Calculated properties

ordered GaP0.875As0.125 (space group Fmm2), neutral arsenic-on-gallium antisite (site 4 of 4), 32-atom cell, μ_i = μ_i(pure element) by DFT-LDA (remark: doubtful: it includes the strain energy of another functional's geometry) → defect formation energy 2.37 eV
Ge6S3SeTe2 (space group Pm), neutral Te vacancy (site 2 of 2), 24-atom cell, from the pure elements by DFT (PBEsol) → defect formation energy 1.87 eV
Y2NiAl8 (space group P4/mmm), neutral aluminum-on-yttrium antisite, 33-atom cell, μ_i = μ_i(pure element) by PET-OMat-S (machine-learned potential) → defect formation energy 2.61 eV
ordered Mg0.8Zn0.2In (space group P-1), neutral indium vacancy (next to 4 In, 7 Mg and 1 Zn), 30-atom cell, μ_i = μ_i(pure element) by PET-MAD-S 1.6 (machine-learned potential) → defect formation energy 0.69 eV
TiVO3 (space group R32), neutral vanadium vacancy, 40-atom cell, μ_i = μ_i(pure element) by TM (remark: doubtful: it includes the strain energy of another functional's geometry) → defect formation energy 1.89 eV
Ru6IrAg (space group P4/mmm), neutral Ir-on-Ag antisite, 32-atom cell, from the pure elements by DFT (PBEsol) → defect formation energy -2.23 eV
Sr3Zn8Ga3 (space group P-1), neutral gallium vacancy (5-fold site), 28-atom cell, μ_i = μ_i(pure element) by r2SCAN+D4 → defect formation energy 1.21 eV
ordered Sn0.0625Si0.9375 (space group P3m1), neutral silicon vacancy (site 9 of 15), Si-rich limit, 64-atom supercell by DFT (PBEsol) (remark: doubtful: the cells may differ in a second way, such as a distortion that only some of them made, so their differences needn't come from the stated change) → defect formation energy 3.09 eV
Ni8In2Bi (space group P4/mmm), neutral indium vacancy, 44-atom cell, μ_i = μ_i(pure element) by DFT (r2SCAN) → defect formation energy 2.34 eV
Ag2GeTe3 (space group Cm), neutral silver-on-germanium antisite, 30-atom cell, μ_i = μ_i(pure element) by DFT-LDA (remark: doubtful: it includes the strain energy of another functional's geometry) → defect formation energy 0.57 eV
HfTa5C6 (space group P4/mmm), neutral carbon vacancy (site 4 of 4), 48-atom cell, μ_i = μ_i(pure element) by DFT (r2SCAN) → defect formation energy 0.82 eV
SrCaCr2O8 (space group I-4m2), neutral interstitial fluorine, 36-atom cell, μ_i = μ_i(pure element) by optPBE-vdW (remark: doubtful: it includes the strain energy of another functional's geometry) → defect formation energy 0.01 eV